DFT results

At the PET-MAD, by classical dynamics level, LaBi₃O₆ [P2/c, #13] (element: O, temperature: 1200, vacancies: 2) shows a log₁₀ D*(O) (value or upper bound, 1200 K, 2% O vacancies, uMLIP MD) of -5.05 cm²/s, a log₁₀ O-ion conductivity (or upper bound) at 1200 K with 2% O vacancies from MD with a universal interatomic potential of 0.39 S/cm and an activation energy for O diffusion with 2% O vacancies from MD with a universal potential of 0.45 eV.
According to PET-MAD, by classical dynamics, pyrochlore Ca₂Sb₂O₇ (element: O, temperature: 1200, vacancies: 2) (remark: an upper limit) has a log₁₀ D*(O) (value or upper bound, 1200 K, 2% O vacancies, uMLIP MD) of -8.34 cm²/s and a log₁₀ O-ion conductivity (or upper bound) at 1200 K with 2% O vacancies from MD with a universal interatomic potential of -2.87 S/cm.